Simulation summary

The reaction Ge-H* + BuSH → Ge-SBu* + H2 (BuSH = butanethiol) on germanium (100) surface, 2×1 dimer reconstruction, with one hydrogen atom on each dimer atom (1.28 nm² supercell, gas pressure 10 Pa) was studied in transition-state theory on r2SCAN+rVV10 (remark: not checked against measurements), where its log10 of the pre-exponential factor for product desorption in s⁻¹ at 250 °C equals 12.5 and its log10 k_des (k_des in s⁻¹) for the gaseous product at 250 °C equals 12.9.